Calculated properties

r2SCAN predicts that Y2MgC in P63/mmc has a shear elastic modulus of 28.9 GPa, a Young's modulus of 73.5 GPa, a Poisson's ratio σ of 0.27, a ρ of 3.71 g/cm^3, a B of 53.2 GPa and a Ranganathan–Ostoja-Starzewski anisotropy index of 1.4.

r2SCAN+U gives Cs₄Co₃F₁₀ in P1̄ an incompressibility of 38 GPa.